Computed values

Q: What does r²SCAN give for triclinic Fe13Ge2 (space group P-1, no. 2)?
A: The average interband ε_2 from 800 to 2500 nm is 41.0, the mean absorption cross section per unit volume of a small sphere in water at wavelengths from 700 to 1350 nm is 5.3 μm² per μm³ and the mean absorption cross section per unit volume of a small sphere in water at wavelengths from 400 to 700 nm is 15.9 μm² per μm³.

Q: What does isotropic Eliashberg theory in r²SCAN give for monoclinic Sc5O7 (space group C2/m, no. 12)?
A: The superconducting critical temperature T_c from the isotropic Eliashberg equations is 0.0 K.

Task: estimate the time-dependent r²SCAN result for monoclinic Al2Ca3P4 (space group C2/c, no. 15).
Answer: TDDFT principal electron energy-loss peak position 15.8 eV

Task: estimate the r²SCAN result for hexagonal Co7W (space group P-6m2, no. 187).
Answer: bulk elastic modulus 231 GPa

Task: estimate the r²SCAN result for μ-phase Ni6Ta7.
Answer: E_f -0.27 eV atom⁻¹

Task: estimate the r²SCAN+rVV10, Reuss's bound at 300 K result for rhombohedral Sb3Te2 (space group R-3m, no. 166).
Answer: r2SCAN Reuss-averaged bulk modulus at room temperature 35.9 GPa

Q: What does r²SCAN give for the (0001) facet of hexagonal Bi3CuZr5 (space group P63/mcm, no. 193)?
A: The work function Φ is 3.33 eV.

Task: estimate the r²SCAN+U result for triclinic Mo2MgLa4O12 (space group P-1, no. 2).
Answer: volume 12.6 Å^3/atom